Calculated properties

SrSbSeF (C2/m) was studied in DFT (r2SCAN), where its hyperbolic window width ΔE equals 1.01 eV, its chroma √(a*² + b*²) equals 21, its lightness in CIE L*a*b* colour space equals 68, its a* (CIE 1976 L*a*b*) equals 18, its CIE 1976 colour parameter b* equals 10 and its solar absorptivity of a planar surface equals 50 %. intermetallic BaCuBi (P6₃/mmc) was studied in r²SCAN+rVV10, where its hyperbolic window width ΔE equals 0.00 eV, its chroma √(a*² + b*²) equals 15, its lightness in CIE L*a*b* colour space equals 75, its a* (CIE 1976 L*a*b*) equals -1, its CIE 1976 colour parameter b* equals 15 and its solar absorptivity of a planar surface equals 56 %. SrIn2Sn2 (C2/m) was studied in DFT (r2SCAN), where its hyperbolic window width ΔE equals 0.00 eV, its chroma √(a*² + b*²) equals 3, its lightness in CIE L*a*b* colour space equals 85, its a* (CIE 1976 L*a*b*) equals 0.00, its CIE 1976 colour parameter b* equals -3 and its minimum plasma energy over polarizations equals 4.72 eV. intermetallic PdBi (P6₃/mmc) was studied in DFT (r2SCAN), where its hyperbolic window width ΔE equals 0.00 eV, its chroma √(a*² + b*²) equals 8, its lightness in CIE L*a*b* colour space equals 86, its a* (CIE 1976 L*a*b*) equals 1, its CIE 1976 colour parameter b* equals 8 and its minimum plasma energy over polarizations equals 6.59 eV. Within DFT (r2SCAN), CaNi2Si2 (I4/mmm) is found to have a hyperbolic window width ΔE of 0.00 eV, a lightness in CIE L*a*b* colour space of 72, a minimum plasma energy over polarizations of 5.46 eV, a −ε_1/ε_2 at 532 nm of 0.14, a 532 nm reflectivity of 41 % and a daylight transmittance at a film thickness of 10 nm of 45 %. intermetallic ScGa₃Al₂ (P4/mmm) was studied in DFT (r2SCAN), where its hyperbolic window width ΔE equals 0.00 eV, its chroma √(a*² + b*²) equals 0.00, its lightness in CIE L*a*b* colour space equals 89, its a* (CIE 1976 L*a*b*) equals 0.00, its CIE 1976 colour parameter b* equals 0.00 and its minimum plasma energy over polarizations equals 4.82 eV. intermetallic SrIn₆ (P4/nbm) was studied in DFT (r2SCAN), where its hyperbolic window width ΔE equals 0.00 eV, its chroma √(a*² + b*²) equals 2, its lightness in CIE L*a*b* colour space equals 87, its a* (CIE 1976 L*a*b*) equals -1, its CIE 1976 colour parameter b* equals -1 and its minimum plasma energy over polarizations equals 3.03 eV. Within DFT (r2SCAN), TaP (I41md) is found to have a hyperbolic window width ΔE of 0.00 eV, a chroma √(a*² + b*²) of 1, a lightness in CIE L*a*b* colour space of 74, an a* (CIE 1976 L*a*b*) of 0.00, a CIE 1976 colour parameter b* of 1 and a solar absorptivity of a planar surface of 50 %. niobium diselenide (NbSe₂) (Fd3̄m) was studied in DFT (r2SCAN), where its hyperbolic window width ΔE equals 0.00 eV, its chroma √(a*² + b*²) equals 14, its lightness in CIE L*a*b* colour space equals 55, its a* (CIE 1976 L*a*b*) equals 14, its CIE 1976 colour parameter b* equals 0.00 and its minimum plasma energy over polarizations equals 3.24 eV. the hafnium tantalum boride HfTaB₄ (P6/mmm) was studied in DFT (r2SCAN), where its hyperbolic window width ΔE equals 0.00 eV, its chroma √(a*² + b*²) equals 11, its lightness in CIE L*a*b* colour space equals 80, its a* (CIE 1976 L*a*b*) equals 0.00, its CIE 1976 colour parameter b* equals 11 and its minimum plasma energy over polarizations equals 7.09 eV. Within r²SCAN+rVV10, Cu5Te3Se2 (Pmmn) is found to have a hyperbolic window width ΔE of 0.41 eV, a chroma √(a*² + b*²) of 7, a lightness in CIE L*a*b* colour space of 64, an a* (CIE 1976 L*a*b*) of 2, a CIE 1976 colour parameter b* of 6 and a minimum plasma energy over polarizations of 0.87 eV. Within DFT (r2SCAN), intermetallic LiBaIn₄ (Pmma) is found to have a hyperbolic window width ΔE of 0.00 eV, a chroma √(a*² + b*²) of 2, a lightness in CIE L*a*b* colour space of 88, an a* (CIE 1976 L*a*b*) of 0.00, a CIE 1976 colour parameter b* of -1 and a minimum plasma energy over polarizations of 2.73 eV. Within r²SCAN+rVV10, TlPbTe₂F₂ (P4mm) is found to have a hyperbolic window width ΔE of 2.28 eV, a chroma √(a*² + b*²) of 35, a lightness in CIE L*a*b* colour space of 83, an a* (CIE 1976 L*a*b*) of -6, a CIE 1976 colour parameter b* of 34 and a minimum plasma energy over polarizations of 0.07 eV. Within DFT (r2SCAN), Pt2InS3 (P-3m1) is found to have a hyperbolic window width ΔE of 0.00 eV, a chroma √(a*² + b*²) of 4, a lightness in CIE L*a*b* colour space of 67, an a* (CIE 1976 L*a*b*) of -2, a CIE 1976 colour parameter b* of -4 and a minimum plasma energy over polarizations of 2.35 eV. Within DFT (r2SCAN), Mg3Cu2Sn3 (Imm2) is found to have a hyperbolic window width ΔE of 0.00 eV, a chroma √(a*² + b*²) of 33, a lightness in CIE L*a*b* colour space of 68, an a* (CIE 1976 L*a*b*) of 31, a CIE 1976 colour parameter b* of -11 and a minimum plasma energy over polarizations of 5.36 eV. Within DFT (r2SCAN), the titanium aluminum boride TiAlB₄ (P6/mmm) is found to have a hyperbolic window width ΔE of 0.00 eV, a chroma √(a*² + b*²) of 1, a lightness in CIE L*a*b* colour space of 74, an a* (CIE 1976 L*a*b*) of 0.00, a CIE 1976 colour parameter b* of 0.00 and a minimum plasma energy over polarizations of 5.13 eV. Mg₆Ta₂SiC (P3m1) was studied in DFT (r2SCAN), where its hyperbolic window width ΔE equals 0.00 eV, its chroma √(a*² + b*²) equals 4, its lightness in CIE L*a*b* colour space equals 90, its a* (CIE 1976 L*a*b*) equals 1, its CIE 1976 colour parameter b* equals 4 and its minimum plasma energy over polarizations equals 2.24 eV. ThRu (Cmcm) was studied in DFT (r2SCAN), where its hyperbolic window width ΔE equals 0.00 eV, its chroma √(a*² + b*²) equals 2, its lightness in CIE L*a*b* colour space equals 82, its a* (CIE 1976 L*a*b*) equals -1, its CIE 1976 colour parameter b* equals 2 and its minimum plasma energy over polarizations equals 2.63 eV. Within DFT (r2SCAN), C15b Laves phase CaMgNi₄ is found to have a hyperbolic window width ΔE of 0.00 eV, a chroma √(a*² + b*²) of 10, a lightness in CIE L*a*b* colour space of 83, an a* (CIE 1976 L*a*b*) of -2, a CIE 1976 colour parameter b* of 10 and a minimum plasma energy over polarizations of 3.36 eV. antiperovskite SrPt₃P was studied in DFT (r2SCAN), where its hyperbolic window width ΔE equals 0.00 eV, its chroma √(a*² + b*²) equals 4, its lightness in CIE L*a*b* colour space equals 79, its a* (CIE 1976 L*a*b*) equals -3, its CIE 1976 colour parameter b* equals 2 and its minimum plasma energy over polarizations equals 3.46 eV. Within r²SCAN+rVV10, intermetallic RbRh₂Bi₂ (I4/mmm) is found to have a hyperbolic window width ΔE of 0.00 eV, a chroma √(a*² + b*²) of 6, a lightness in CIE L*a*b* colour space of 73, an a* (CIE 1976 L*a*b*) of -2, a CIE 1976 colour parameter b* of 6 and a minimum plasma energy over polarizations of 2.35 eV. intermetallic Sr₂Au₃Zn (Pmm2) was studied in r²SCAN+rVV10, where its hyperbolic window width ΔE equals 0.00 eV, its chroma √(a*² + b*²) equals 4, its lightness in CIE L*a*b* colour space equals 75, its a* (CIE 1976 L*a*b*) equals 0.00, its CIE 1976 colour parameter b* equals -4 and its minimum plasma energy over polarizations equals 3.91 eV. Within DFT (r2SCAN), intermetallic SrBi₂ (Cmcm) is found to have a hyperbolic window width ΔE of 0.73 eV, a chroma √(a*² + b*²) of 7, a lightness in CIE L*a*b* colour space of 76, an a* (CIE 1976 L*a*b*) of 7, a CIE 1976 colour parameter b* of 0.00 and a minimum plasma energy over polarizations of 1.43 eV. the calcium platinum nitride Ca₃PtN (Cmcm) was studied in r²SCAN+rVV10, where its hyperbolic window width ΔE equals 0.00 eV, its chroma √(a*² + b*²) equals 7, its lightness in CIE L*a*b* colour space equals 62, its a* (CIE 1976 L*a*b*) equals -4, its CIE 1976 colour parameter b* equals -6 and its minimum plasma energy over polarizations equals 2.42 eV.